DFT results

Task: estimate the MACE-MPA-0 (machine-learned potential) result for SnPbIn2K2 [#99].
Answer: max. Γ phonon freq. (computed cell) 114.5 1/cm

Q: What does PBEsol give for GaAs [#136] (under biaxial strain of +3.6% in the (001) plane, other dimensions fixed)?
A: The lowest Γ-point phonon frequency excluding acoustic modes (imaginary reported as negative) is 37.79 1/cm.